Calculated properties

Crystal & Space group & Functional & Result \\
\hline
Ca₈Mg₂Rh & C2/m & r²SCAN & interband contribution to ε_2 at 3 eV 3.8; interband contribution to ε_2 at 5 eV 2.7 \\
L11 CuNi & R3̄m & r²SCAN & d ln μ/d ln V of the magnetic moment μ 2.57; inverse volume compressibility 193 GPa \\
F₆NiRb₂Sr & Fm3̄m & r²SCAN+U shifted to the HSE06 gap & static index of refraction (electronic only) 1.48; optical dielectric constant 2.19; index of refraction at 589 nm 1.49; Abbe number V_d 88; absorption threshold for vertical transitions at α = 1 μm⁻¹ 6.78 eV; calculated offset of the absorption onset above the band gap 0.26 eV \\
Mn₂Sn₅Yb₄ & C2/m & r²SCAN & resistivity–mean free path product along the worst axis 81.7 ×10⁻¹⁶ Ω m² \\